DFT results

missing oxygen atom in a low-density amorphous InGaZnO₄ network of 4.75 g/cm³, 168-atom sample no. 3 by HSE06 + transition-state theory with r²SCAN prefactors (remark: a learned potential made the glass; not checked against measurements) => log10 D_eff [cm²/s] (T = 100 °C, EF = CBM, trapping at q = 0) -26.2, log10 D_eff [cm²/s] (T = 200 °C, EF = CBM, trapping at q = 0) -20.6, log10 D_eff [cm²/s] (T = 300 °C, EF = CBM, trapping at q = 0) -17.0, log10 D_eff [cm²/s] (T = 400 °C, EF = CBM, trapping at q = 0) -14.4
methylated amorphous SiO₂ with 2.8 Si-CH₃/nm² and 1.4 OH/nm² (model of SiOCH), reaction O-H* + Si2H6 → O-SiH2(SiH3)* + H2, 1.45 nm² cell by r²SCAN+rVV10 (remark: one patch of a glass that a learned potential made; the slab may have a lower form) => d_Si-O (new bond, product state) 1.65 angstrom
Sb_4/CH₃–Si(111) (one CH₃ on each top-layer Si atom), lowest form found, unreacted with the surface by DFT-PBEsol (remark: the same calculation in r2SCAN+rVV10 missed its lab check; may include a change of the surface itself) => detachment energy of one atom to an isolated adatom 4.30 eV